DFT-r2SCAN run on Cu2CdTiS4 (I-42m), (100) surface, 5.4 Å film (remark: doubtful: it includes the strain energy of another functional's geometry) finished: specific surface energy = 0.77 J/m2
PBEsol+D3(BJ) run on ZnInAlS4 (R3m), Sn substituting for In, 1 in 4 (remark: doubtful: it includes the strain energy of another functional's geometry) finished: ΔE_sub = 0.78 eV
DFT-PBE run on Al12Sb3PAs8 (Cm) (remark: doubtful) finished: electron band mass = 0.35 m₀
DFT-PBEsol run on Sn3GeTe3Se (R3m) finished: crystallographic density Dx = 6.384 g/cm³, mean NN distance = 2.887 Å, cell length a = 8.660 Å, c lattice constant = 10.70 Å, average distance between Te and its 6 nearest neighbours = 3.077 Å, average distance between Se and its 6 nearest neighbours = 3.072 Å
PBE+D3(BJ) run on PtSeTe (P3m1), two-dimensional crystal, 4 layers finished: N(E) within ~0.2 eV of EF = 0.306 states/eV per atom
MS2 run on Ge3N4 (I-43d), C atom occupying a N lattice site (C_N), 1 in 16 finished: total spin moment ms of the cell = 1 μB, highest spin moment of any atom = 0.246 μB
DFT (LDA) run on CaCu5-type LaCo5 (P6/mmm) finished: net magnetization = 1.05 Bohr magnetons per atom [expt.: saturation moment per atom = 1.18 μB (CaCu5 type)]
MACE-MPA-0 (machine-learned potential) run on In3AlP3As (R3m), neutral Al vacancy, 32-atom cell, from the pure elements finished: defect formation energy = 3.32 eV
rVV10 run on MnCrAl2O4Cl4 (Fmm2) finished: highest spin moment of any atom = 3.234 μB
HSEsol run on CdZnS2 (P3m1), Sb atom occupying a Cd lattice site (Sb_Cd), 11.1% Sb finished: calculated energy gap between occupied and unoccupied states = 0.000 eV, highest spin moment of any atom = 0.021 μB
PBE+D3(BJ) run on HfZrCl8 (P2) finished: mean electronic dielectric constant ε∞ = 3.278
DFT-PBE run on InGaNAs (Pmm2), Si substituting for As, under -2% of biaxial strain in the (100) plane (on the ordered crystal's own axes), 12.5% Si finished: N(E) within ~0.4 eV of EF = 0.165 states/eV per atom